DFT results

With EV93, we obtain for Ba₃Ta₂O₈ (R3̄m, #166) a mean high-frequency relative permittivity of 3.511, a zero-frequency electronic refractive index (directional average) of 1.874 and an optical birefringence (extraordinary minus ordinary) of 0.037.
Calculations on BaZrN2 (P4/nmm) with PBEsol (remark: doubtful) yield a mean high-frequency relative permittivity of 8.096 and a zero-frequency electronic refractive index (directional average) of 2.845.
With r2SCAN, we obtain for TlVOBr3Cl (P1) (remark: doubtful) a mean high-frequency relative permittivity of 7.040 and a zero-frequency electronic refractive index (directional average) of 2.653.
Calculations on CdZnSSe (Cm, #8) with PBEsol (remark: doubtful) yield a mean high-frequency relative permittivity of 6.923 and a zero-frequency electronic refractive index (directional average) of 2.631.
With PBEsol, we obtain for Cs2TiBr5I (I4mm) (-0.5% biaxial strain in the (110) plane) (remark: doubtful) a mean high-frequency relative permittivity of 4.513 and a zero-frequency electronic refractive index (directional average) of 2.124.
Calculations on Au₂ZnCl₄ (I4̄, #82) with r2SCAN (remark: doubtful) yield a mean high-frequency relative permittivity of 4.090 and a zero-frequency electronic refractive index (directional average) of 2.022.
With PBEsol, we obtain for YAgSe₂ (P3m1, #156) a mean high-frequency relative permittivity of 8.639 and a zero-frequency electronic refractive index (directional average) of 2.939.
With PBEsol+U+D3(BJ)-ATM, we obtain for BeZn3Te4 (P-43m) a mean high-frequency relative permittivity of 8.390, a zero-frequency electronic refractive index (directional average) of 2.897 and an optical birefringence (extraordinary minus ordinary) of 0.000.
With r2SCAN, we obtain for Ca₃Zn₅S₅Se₃ (P3m1, #156) a mean high-frequency relative permittivity of 5.000 and a zero-frequency electronic refractive index (directional average) of 2.236.
With r2SCAN, we obtain for AcLu₃O₄Se₂ (Cm, #8) a mean high-frequency relative permittivity of 5.181 and a zero-frequency electronic refractive index (directional average) of 2.276.
With r2SCAN+D3(BJ), we obtain for AgZrPO₅ (C2/c, #15) a mean high-frequency relative permittivity of 3.658 and a zero-frequency electronic refractive index (directional average) of 1.913.
Calculations on Rb₄Au₄Se₂TeS (Imm2, #44) with PBEsol yield a mean high-frequency relative permittivity of 4.959 and a zero-frequency electronic refractive index (directional average) of 2.227.
Calculations on TiSi2C3 (P3m1) with PBEsol (remark: doubtful) yield a mean high-frequency relative permittivity of 12.01, an average κL at 300 K of 71.94 W/(m·K), a 300 K lattice thermal conductivity (LTC) transverse to the c axis of 100.2 W/(m·K), a lattice thermal conductivity in the c direction at 300 K of 15.33 W/(m·K), a lattice thermal conductivity (κxx + κyy + κzz)/3 at 300 K with one isotope per element of 79.49 W/(m·K) and a zero-frequency electronic refractive index (directional average) of 3.466.
With r2SCAN, we obtain for CsK₃Au₂Sb₂ (Pm, #6) (remark: doubtful) a mean high-frequency relative permittivity of 6.687 and a zero-frequency electronic refractive index (directional average) of 2.586.
With r2SCAN, we obtain for La₂STeH₂ (P3̄m1, #164) a mean high-frequency relative permittivity of 7.695, a zero-frequency electronic refractive index (directional average) of 2.774 and an optical birefringence (extraordinary minus ordinary) of -0.023.
With r2SCAN, we obtain for Lu2TeSeH2 (P-6m2) (2 + 2 superlattice) a mean high-frequency relative permittivity of 9.145 and a zero-frequency electronic refractive index (directional average) of 3.024.
Calculations on LiHg₂BSe₄ (I4̄, #82) (under biaxial strain of +3% in the (001) plane) with PBEsol (remark: doubtful) yield a mean high-frequency relative permittivity of 10.32 and a zero-frequency electronic refractive index (directional average) of 3.213.
With PBEsol, we obtain for Cd₂Zn₂S₃Se (R3m, #160) (remark: doubtful) a mean high-frequency relative permittivity of 6.644, an average κL at 300 K of 8.493 W/(m·K), a 300 K lattice thermal conductivity (LTC) transverse to the c axis of 9.148 W/(m·K), a lattice thermal conductivity in the c direction at 300 K of 7.182 W/(m·K), a lattice thermal conductivity (κxx + κyy + κzz)/3 at 300 K with one isotope per element of 8.820 W/(m·K) and a zero-frequency electronic refractive index (directional average) of 2.578.
With SG4, we obtain for RbKAuAs (P2₁/m, #11) (remark: doubtful) a mean high-frequency relative permittivity of 7.177 and a zero-frequency electronic refractive index (directional average) of 2.679.
Calculations on Zn₂Ga₃AlO₈ (R3̄m, #166) with r2SCAN+D4 yield a mean high-frequency relative permittivity of 3.689, a zero-frequency electronic refractive index (directional average) of 1.921 and an optical birefringence (extraordinary minus ordinary) of -0.021.
With LDA, we obtain for CsH₂As (C2, #5) a mean high-frequency relative permittivity of 4.235, a zero-frequency electronic refractive index (directional average) of 2.058 and a minimum optical phonon frequency ω_min at the Γ point (imaginary modes negative) of 61.23 1/cm.
Calculations on BaAlGaO₄ (Cc, #9) with PBEsol yield a mean high-frequency relative permittivity of 3.267 and a zero-frequency electronic refractive index (directional average) of 1.807.
Calculations on Hg₂InAlI₄ (P1, #1) with PBEsol (remark: doubtful: differences from other cells or methods may come from unequal k-meshes, smearings or other settings) yield a mean high-frequency relative permittivity of 6.747.
With AK13, we obtain for AlGaSb₂O₈ (P2, #3) a mean high-frequency relative permittivity of 3.767 and a zero-frequency electronic refractive index (directional average) of 1.941.